Task: estimate the r2SCAN result for a P–H defect pair (P_Si–Hᵢ) in zircon-type HfSiO₄ (charge -2, C1 symmetry, atom: the defect's H, with 2 Si as neighbours) (remark: the structure may be metastable in r2SCAN).
Answer: Si–H–Si bond angle 157 °

Q: What does r2SCAN give for a H–O defect pair (Hᵢ–Oᵢ) in diamond cubic Si in Fd3̄m (charge +1, Cs symmetry, atom: the defect's H, with 2 Si as neighbours)?
A: The Si–H–Si bond angle is 137 °.